When O vacancy with added H near the amorphous Al2O3/amorphous InGa3Zn2O8 interface (z = 0.7 Å into amorphous Al2O3, with z = 0 at interface 1) is calculated with r²SCAN (remark: one site in one model; a lower structure may be missing; the passivant doesn't stay bonded at the defect; includes a wider rearrangement of the stack; not checked against measurements), the hydrogen binding energy with respect to interstitial H 4.1 Å into amorphous Al2O3 (positive = bound), Fermi level at the valence-band maximum of amorphous InGa3Zn2O8 is 0.74 eV and the Eb (positive if bound) vs. interstitial H 4.1 Å into amorphous Al2O3, EF at the conduction band minimum of amorphous InGa3Zn2O8 is 0.74 eV.